When RbYbSb in P4/nmm is calculated with r2SCAN+rVV10, the theoretical E_g^dir is 0.20 eV and the theoretical E_g^SOC is 0.00 eV.
When Y3MnInS7 in P63 is calculated with r²SCAN, the E_above_hull is 49 meV per atom, the cohesive energy of the solid is 5.03 eV atom⁻¹ and the mass density is 4.22 g/cm3.
We ran r2SCAN+U on Na2CuP4O12 in C2/c and found that its theoretical E_g^dir is 2.92 eV.
We ran r²SCAN on LaNiRhGaAs in P4/nmm and found that its absolute value of the nuclear quadrupole coupling constant of gallium is 4.88 MHz, its max. NQR freq. (Ga) is 2.44 MHz, its As-site V_zz is 3.46 ×10²¹ V/m², its EFG asymmetry parameter η at the As site is 0.00, its absolute value of the nuclear quadrupole coupling constant of arsenic is 26.0 MHz and its max. NQR freq. (As) is 13.0 MHz.